Simulation summary

Compound & Functional & Valence offset (film less substrate) [eV] & Conduction offset (film less substrate) [eV] \\
\hline
P63mc ZnO(0001)B on P63/mmc WS2(0001), fit 2 & r²SCAN+rVV10 with HSE06 band edges & -0.204 & 0.814 \\
PtS(101)/Ca$_4$P$_2$O(001) & r²SCAN+rVV10 with HSE06 band edges & 0.281 & -0.188 \\
InSbS$_3$(001)/AgCu$_2$PS$_4$(010) & r²SCAN+rVV10 with HSE06 band edges & -0.507 & -0.849 \\
ZrCoBi(110)/CuGaSe$_2$(110) & r²SCAN+rVV10 with HSE06 band edges & 0.0642 & -0.00411 \\